AlSb [F-43m], +2.4% biaxial strain in the (111) plane; PBE+D3(BJ); electron effective mass: 0.16 m0; vs measured: unstrained AlSb (F-43m): electron mass = 0.3 m_e (mean value)
trigonal yttrium lutetium aluminum oxide (YLuAl2O6) [P-3m1, trigonal], (10-10) plane strained biaxially by -0.8%; mBJ; harmonic average of the effective mass of holes over crystal directions: 1.775 m0